r2SCAN+rVV10 gives a surface O atom (bonded to Ga, and to Si of the adsorbate; 0.3 Å below the adsorbate-free surface's top heavy atom; one of 2 alike) beside the adsorbed product of the step O-H* + O-SiH3* → (O)2SiH2* + H2 (earlier: SiH3(NiPr2) binds at O-H and loses NiPr2 as HNiPr2) on amorphous InGaZnO4 surface with OH at an areal density of 6.9 nm⁻² (coverage 0.86 per nm²) (remark: one small patch, and a learned potential made the glass; the surface is metastable, as it has a lower form; the product may have lower forms) a bond length O-Ga of 1.81 Å and a bond length O-Si (to the adsorbate) of 1.63 Å.